{"formula": "Ta2WMo5N8", "sg": "P3m1", "case": "Bi substituting for Mo (site 2 of 5), 20% Bi", "xc": "HSE06", "density of states within about 0.4 eV of the Fermi level [states/eV per atom]": 0.319}
{"formula": "perovskite CaMoO3", "case": "point defect Sb_Ca, 12.5% Sb", "xc": "HSE06", "density of states within about 0.4 eV of the Fermi level [states/eV per atom]": 0.217}
{"formula": "Ti2Mo8Ge3Si3", "sg": "P1", "case": "neutral Ti-on-Ge antisite (next to 2 Ge and 8 Mo), 32-atom cell", "xc": "r2SCAN+SOC", "density of states within about 0.4 eV of the Fermi level [states/eV per atom]": 0.578}
{"formula": "tetragonal CaFeB", "sg": "No. 129", "case": "point defect V_Ca^{0}, 24-atom cell", "xc": "PBEsol", "density of states within about 0.4 eV of the Fermi level [states/eV per atom]": 0.788, "spin polarisation near the Fermi level [%]": -23.31, "net spin moment of the cell [μB]": 5.204, "largest spin moment on one atom [μB]": 0.773}